Q: What does rev-vdW-DF2 give for W(110) with adsorbed CHCCHCHCCHO?
A: The shortest adsorbate-to-substrate C–W bond distance is 2.15 Å, the shortest adsorbate-to-substrate O–W bond distance is 2.12 Å, the longest C–C bond in the adsorbed species is 1.47 Å and the intramolecular C–O bond length of the adsorbed species is 1.40 Å.